DFT results

crystal  symmetry  case  functional  remark  electron affinity [eV]
monoclinic CaCuLaTe$_{3}$  P2$_{1}$/m, monoclinic  (010) surface plane, 6.4 Å film  PBEsol  -  3.62
monoclinic ordered WS$_{1.5}$Se$_{0.5}$  P2$_{1}$/m, monoclinic  2D sheet, 2 layers  r2SCAN+D3(BJ)  -  3.67
orthorhombic AuSb$_{3}$Sn$_{4}$  Pmn2$_{1}$, orthorhombic  (010) surface plane, 8.0 Å film  r²SCAN  -  4.29
cubic CrCs$_{2}$F$_{6}$  Fm-3m, cubic  (110) surface plane, 6.3 Å film  HSE06  -  5.16
tetragonal ordered GaP$_{0.75}$Sb$_{0.25}$  I-42m, tetragonal  (100) surface plane, 11.2 Å film  PBEsol  -  4.53
tetragonal MgN$_{2}$Zr  I4$_{1}$/amd, tetragonal  (101) surface plane, 16.0 Å film  HISS  -  2.56
orthorhombic ordered PbSe$_{0.5}$Te$_{0.5}$  Pmmn, orthorhombic  (100) surface plane, 17.7 Å film  HSE12  -  3.76
hexagonal BiLaPt  P6$_{3}$mc, hexagonal  (11-20) surface plane, 7.1 Å film  PBEsol  -  3.66
OsSbTa  -  (110)-oriented film, about 13 Å thick (on the ordered crystal's own axes), with As for the outermost Sb  MGGAC  -  4.16
tetragonal Br$_{2}$HTl  I4/mcm, tetragonal  (100) surface plane, 3.7 Å film  PBEsol  -  3.30
orthorhombic Po$_{2}$Rb$_{3}$Se$_{2}$Ta  Fmm2, orthorhombic  (110) surface plane, 21.2 Å film  LDA  doubtful: the cell isn't fully relaxed  3.49
CoSrNa2O4 (100) surface  #82  14.2 Å thick film  HISS  -  4.08